Computed values

Calculations on the reaction O-H* + Hf(OtBu)4 → O-Hf(OtBu)3* + tBuOH (Hf(OtBu)4 = tetrakis(tert-butoxo)hafnium) on amorphous InGaZnO$_4$ with 6.9 OH/nm² (supercell area of 2.33 nm²) with optB88-vdW//r2SCAN+rVV10 (remark: r2SCAN+rVV10 missed its lab check on barriers; one patch of a glass that a learned potential made; the slab has a lower form) yield an apparent activation energy relative to the separated reactants of -2.70 eV.

With optB88-vdW//r2SCAN+rVV10, we obtain for the reaction Ru(cymene)(chd) → Ru(chd)* + cymene* (Ru(cymene)(chd) = (1,3-cyclohexadiene)(p-cymene)ruthenium) at a full inhibitor layer of acetic acid (bound by AcOH → C2H3O2* + ½ H2; 5.6 per nm²) on TiN (100), bare (supercell area of 1.78 nm²) (remark: not checked against measurements; a surface atom is drawn up, over an unknown barrier; from a constrained structure, not a true saddle; its electronic state is in doubt; the inhibitors move aside, over an unknown barrier) an apparent activation energy relative to the separated reactants of 5.31 eV, a transition-state energy relative to the adsorbed state of 6.15 eV and an increase in TS energy caused by the inhibitor, relative to the uninhibited surface, each at its best site of 5.69 eV.

With HSE06-D3(BJ)//r2SCAN+rVV10, we obtain for the reaction O-H* + MoCl5 → O-MoCl4* + HCl at a full inhibitor layer of phenol (bound by phenol + OH* → C6H5O* + H2O; 4.1 per nm²), less one molecule per cell, on amorphous SiO$_2$ with 4.1 OH/nm² (supercell area of 1.45 nm²) (remark: not checked against measurements; one patch of a glass that a learned potential made; the slab has a lower form) an apparent activation energy relative to the separated reactants of 1.69 eV, a transition-state energy relative to the adsorbed state of 2.50 eV, an increase in TS energy caused by the inhibitor, relative to the uninhibited surface, each at its best site of 2.20 eV, a final-state energy with products adsorbed, relative to reactants at infinite separation of 1.29 eV and a ΔE$_r$ for non-interacting reactants going to non-interacting products of 1.03 eV.

Calculations on the reaction Ru(tmm)(CO)3 → C7H5O3Ru* + H* (by C-H scission; Ru(tmm)(CO)3 = tricarbonyl(trimethylenemethane)ruthenium) at a full inhibitor layer of imidazole (bound by imidazole → C3H3N2* + ½ H2; 4.4 per nm²), less one molecule per cell, on clean Ru(0001) (supercell area of 1.57 nm²) with rev-vdW-DF2//r2SCAN+rVV10 (remark: not checked against measurements; the top may be a constrained point on the way into the layer) yield an apparent activation energy relative to the separated reactants of 0.11 eV, a transition-state energy relative to the adsorbed state of 0.75 eV and an increase in TS energy caused by the inhibitor, relative to the uninhibited surface, each at its best site of 3.14 eV.

With rev-vdW-DF2//r2SCAN+rVV10, we obtain for the reaction O-H* + WCl5 → O-WCl4* + HCl at a full inhibitor layer of bis(dimethylamino)dimethylsilane (bound by SiMe2(NMe2)2 + H* → SiC4H12N* + C2H7N; 1.8 per nm²) on amorphous Al$_2$O$_3$ with 7.2 OH/nm² (supercell area of 1.11 nm²) (remark: not checked against measurements; one patch of a glass that a learned potential made; the slab has a lower form; the top may be a constrained point on the way into the layer) an apparent activation energy relative to the separated reactants of -0.22 eV and an increase in TS energy caused by the inhibitor, relative to the uninhibited surface, each at its best site of 0.99 eV.

With optB88-vdW//r2SCAN+rVV10, we obtain for the reaction Si-H* + MoF6 → Si-F* + MoHF5 on H-terminated Si$_{0.5}$Ge$_{0.5}$(100)-(2×1) (one H per dimer atom) (supercell area of 1.22 nm²) (remark: r2SCAN+rVV10 missed its lab check on barriers; one random arrangement of the alloy; the path was followed in a higher electronic state) an apparent activation energy relative to the separated reactants of 0.19 eV.

With optB88-vdW//r2SCAN+rVV10, we obtain for the reaction LaCp3 → C15H14La* + H* (by C-H scission; LaCp3 = tris(cyclopentadienyl)lanthanum) at a full inhibitor layer of butanethiol (bound by BuSH → C4H9S* + ½ H2; 6.1 per nm²) on clean W(110) (supercell area of 1.48 nm²) (remark: not checked against measurements; from a constrained structure, not a true saddle; the inhibitors move aside, over an unknown barrier) an apparent activation energy relative to the separated reactants of 6.96 eV, a transition-state energy relative to the adsorbed state of 7.77 eV and an increase in TS energy caused by the inhibitor, relative to the uninhibited surface, each at its best site of 9.66 eV.

With optB88-vdW//r2SCAN+rVV10, we obtain for the reaction SiMe3(NMe2) → SiMe3* + NMe2* (SiMe3(NMe2) = (dimethylamino)trimethylsilane) on hydroxylated wurtzite ZnO(0001), with 5.6 bridging OH per nm² (1.08 nm² cell) (remark: r2SCAN+rVV10 missed its lab check on barriers; a lower path may exist; an unconfirmed saddle; the polar slab has an unscreened field; the saddle may be that of another motion) an apparent activation energy relative to the separated reactants of -0.30 eV.

Calculations on the reaction [C2H3O2]* + HfCp(OMe)3 → OMe* + [C2H3O2]Hf(C5H5)(OMe)2* (HfCp(OMe)3 = (cyclopentadienyl)trimethoxohafnium) at a full inhibitor layer of acetic acid (bound by AcOH → C2H3O2* + ½ H2; 6.7 per nm²) on clean Cu(111) (supercell area of 1.48 nm²) with optB88-vdW//r2SCAN+rVV10 (remark: not checked against measurements; a higher saddle may lie on the way; a surface atom is drawn up, over an unknown barrier; from a constrained structure, not a true saddle) yield an apparent activation energy relative to the separated reactants of 1.29 eV and a transition-state energy relative to the adsorbed state of 1.91 eV.

Calculations on the reaction [C4H9S]* + GaMe3 → Me* + [C4H9S]GaMe2 (GaMe3 = trimethylgallium) at a full inhibitor layer of butanethiol (bound by BuSH + OH* → C4H9S* + H2O; 3.3 per nm²) on amorphous HfO$_2$ with 6.7 OH/nm² (supercell area of 1.19 nm²) with r2SCAN+rVV10 (remark: not checked against measurements; from a constrained structure, not a true saddle; one patch of a glass that a learned potential made; the products lie above the transition state) yield an apparent activation energy relative to the separated reactants of 0.21 eV.

With r2SCAN+rVV10, we obtain for the reaction [C4H9S]* + MoO2Cl2 → Cl* + [C4H9S]MoO2Cl at a full inhibitor layer of butanethiol (bound by BuSH → C4H9S* + ½ H2; 5.7 per nm²), less one molecule per cell, on clean Ir(111) (supercell area of 1.59 nm²) (remark: not checked against measurements; from a constrained structure, not a true saddle; the products lie above the transition state; the top may be a constrained point on the way into the layer) an apparent activation energy relative to the separated reactants of -0.50 eV.

Calculations on the reaction N-H* + MoOCl4 → N-MoOCl3* + HCl on Si(100)-(2×1):NH$_2$,H (one pair per dimer, NH$_2$ confined to one side of the dimer row) (supercell area of 1.18 nm²) with optB88-vdW//r2SCAN+rVV10 (remark: r2SCAN+rVV10 missed its lab check on barriers; the path was followed in a higher electronic state) yield an apparent activation energy relative to the separated reactants of -0.83 eV.

With HSE06-D3(BJ)//r2SCAN+rVV10, we obtain for the reaction O-[C4H12NSi]* + HfCl4 → O-HfCl3* + [C4H12NSi]Cl at a full inhibitor layer of bis(dimethylamino)dimethylsilane (bound by SiMe2(NMe2)2 + H* → SiC4H12N* + C2H7N; 2.0 per nm²) on amorphous MoO3 with 4.1 OH per nm² (a model of molybdenum's native oxide) (1.46 nm² cell) (remark: not checked against measurements; an unconfirmed saddle; one patch of a glass that a learned potential made) an apparent activation energy relative to the separated reactants of 0.20 eV and a transition-state energy relative to the adsorbed state of 1.13 eV.

Calculations on the reaction O-H* + HfCl4 → O-HfCl3* + HCl at a full inhibitor layer of (dimethylamino)trimethylsilane (bound by SiMe3(NMe2) + H* → SiC3H9* + C2H7N; 2.8 per nm²) on model of the native oxide film on cobalt, wurtzite CoO(0001) with bridging OH at a surface density of 5.7 nm⁻² (supercell area of 1.40 nm²) with optB88-vdW//r2SCAN+rVV10 (remark: not checked against measurements; from a constrained structure, not a true saddle; the inhibitors move aside, over an unknown barrier; the top may be a constrained point on the way into the layer; this method nearly closes the oxide's gap) yield an apparent activation energy relative to the separated reactants of 1.22 eV and an increase in TS energy caused by the inhibitor, relative to the uninhibited surface, each at its best site of 3.49 eV.

Calculations on the reaction Si(OH)(OtBu)3 → Si(OH)(OtBu)2* + OtBu* (Si(OH)(OtBu)3 = tris(tert-butoxy)(hydroxy)silane) at a full inhibitor layer of (dimethylamino)trimethylsilane (bound by SiMe3(NMe2) → SiC5H14N* + ½ H2; 2.0 per nm²) on clean Mo(110) (supercell area of 1.54 nm²) with rev-vdW-DF2//r2SCAN+rVV10 (remark: not checked against measurements; a higher saddle may lie on the way; from a constrained structure, not a true saddle; the inhibitors move aside, over an unknown barrier) yield an apparent activation energy relative to the separated reactants of 3.05 eV, a transition-state energy relative to the adsorbed state of 3.70 eV and an increase in TS energy caused by the inhibitor, relative to the uninhibited surface, each at its best site of 4.45 eV.

With rev-vdW-DF2//r2SCAN+rVV10, we obtain for the reaction Ru(tmm)(CO)3 → Ru(tmm)(CO)3* (between the inhibitors; Ru(tmm)(CO)3 = tricarbonyl(trimethylenemethane)ruthenium) at a full inhibitor layer of trimethoxy(propyl)silane (bound by Si(nPr)(OMe)3 → SiC6H15O3* + ½ H2; 1.4 per nm²) on clean Co(0001) (supercell area of 1.47 nm²) (remark: not checked against measurements; the top may be a constrained point on the way into the layer) an apparent activation energy relative to the separated reactants of 0.32 eV and a transition-state energy relative to the adsorbed state of 0.77 eV.